DFT results

## tetragonal BaRh2B2 in I4/mmm, no. 139, DFT-r2SCAN optimised crystal structure
r²SCAN + Boltzmann transport with a constant mean free path results
remark: not checked against measurements
transverse orbital magnetoresistance Δρ/ρ (averaged over three axes, with field times mean free path at 100 T nm): 2.4 %
transverse orbital magnetoresistance Δρ/ρ (averaged over three axes, with field times mean free path at 1000 T nm): 67 %
longitudinal orbital magnetoresistance Δρ/ρ (averaged over three axes, with field times mean free path at 100 T nm): 0.79 %
longitudinal orbital magnetoresistance Δρ/ρ (averaged over three axes, with field times mean free path at 1000 T nm): 12 %

## trigonal NiCuSb2 in P-3m1, no. 164, DFT-r2SCAN optimised crystal structure
r²SCAN + SOC + Boltzmann transport with a constant mean free path results
remark: not checked against measurements
transverse orbital magnetoresistance Δρ/ρ (averaged over three axes, with field times mean free path at 100 T nm): 1.1 %
transverse orbital magnetoresistance Δρ/ρ (averaged over three axes, with field times mean free path at 1000 T nm): 33 %
longitudinal orbital magnetoresistance Δρ/ρ (averaged over three axes, with field times mean free path at 100 T nm): 0.67 %
longitudinal orbital magnetoresistance Δρ/ρ (averaged over three axes, with field times mean free path at 1000 T nm): 20 %

## ilmenite silver bismuthate, DFT-r2SCAN optimised crystal structure
HSE06 + Boltzmann transport with a constant mean free path results
remark: not checked against measurements; its Fermi surface is small, so slight doping could change this greatly; this method found a gap on its coarse mesh, which may be false
transverse orbital magnetoresistance Δρ/ρ (averaged over three axes, with field times mean free path at 100 T nm): 1.8 %
transverse orbital magnetoresistance Δρ/ρ (averaged over three axes, with field times mean free path at 1000 T nm): 110 %
longitudinal orbital magnetoresistance Δρ/ρ (averaged over three axes, with field times mean free path at 100 T nm): 0.21 %
longitudinal orbital magnetoresistance Δρ/ρ (averaged over three axes, with field times mean free path at 1000 T nm): 5.5 %

## cubic Pd3Ga7 in Im-3m, no. 229, DFT-r2SCAN optimised crystal structure
LAK + Boltzmann transport with a constant mean free path results
remark: not checked against measurements
transverse orbital magnetoresistance Δρ/ρ (averaged over three axes, with field times mean free path at 100 T nm): 3.6 %
transverse orbital magnetoresistance Δρ/ρ (averaged over three axes, with field times mean free path at 1000 T nm): 65 %
longitudinal orbital magnetoresistance Δρ/ρ (averaged over three axes, with field times mean free path at 100 T nm): 2.3 %
longitudinal orbital magnetoresistance Δρ/ρ (averaged over three axes, with field times mean free path at 1000 T nm): 36 %

## tetragonal Mg2Ir5AlB2 in P4/mbm, no. 127, DFT-r2SCAN optimised crystal structure
HSE06 + Boltzmann transport with a constant mean free path results
remark: not checked against measurements
transverse orbital magnetoresistance Δρ/ρ (averaged over three axes, with field times mean free path at 100 T nm): 4.3 %
transverse orbital magnetoresistance Δρ/ρ (averaged over three axes, with field times mean free path at 1000 T nm): 86 %
longitudinal orbital magnetoresistance Δρ/ρ (averaged over three axes, with field times mean free path at 100 T nm): 2.4 %
longitudinal orbital magnetoresistance Δρ/ρ (averaged over three axes, with field times mean free path at 1000 T nm): 42 %

## C15 ZrMo2 in Fd-3m, no. 227, DFT-r2SCAN optimised crystal structure
r²SCAN + Boltzmann transport with a constant mean free path results
remark: not checked against measurements
transverse orbital magnetoresistance Δρ/ρ (averaged over three axes, with field times mean free path at 100 T nm): 0.51 %
transverse orbital magnetoresistance Δρ/ρ (averaged over three axes, with field times mean free path at 1000 T nm): 23 %
longitudinal orbital magnetoresistance Δρ/ρ (averaged over three axes, with field times mean free path at 100 T nm): 0.13 %
longitudinal orbital magnetoresistance Δρ/ρ (averaged over three axes, with field times mean free path at 1000 T nm): 4.6 %

## tetragonal LaRu2Si2 in I4/mmm, no. 139, DFT-r2SCAN optimised crystal structure
PBEsol + Boltzmann transport with a constant mean free path results
remark: not checked against measurements
transverse orbital magnetoresistance Δρ/ρ (averaged over three axes, with field times mean free path at 100 T nm): 0.59 %
transverse orbital magnetoresistance Δρ/ρ (averaged over three axes, with field times mean free path at 1000 T nm): 20 %
longitudinal orbital magnetoresistance Δρ/ρ (averaged over three axes, with field times mean free path at 100 T nm): 0.24 %
longitudinal orbital magnetoresistance Δρ/ρ (averaged over three axes, with field times mean free path at 1000 T nm): 4.3 %

## B2 AuZn in Pm-3m, no. 221, DFT-r2SCAN optimised crystal structure
r²SCAN + Boltzmann transport with a constant mean free path results
remark: not checked against measurements; the lattice has imaginary phonons at 295 K in one or more functionals
transverse orbital magnetoresistance Δρ/ρ (averaged over three axes, with field times mean free path at 100 T nm): 0.39 %
transverse orbital magnetoresistance Δρ/ρ (averaged over three axes, with field times mean free path at 1000 T nm): 15 %
longitudinal orbital magnetoresistance Δρ/ρ (averaged over three axes, with field times mean free path at 100 T nm): 0.15 %
longitudinal orbital magnetoresistance Δρ/ρ (averaged over three axes, with field times mean free path at 1000 T nm): 5.8 %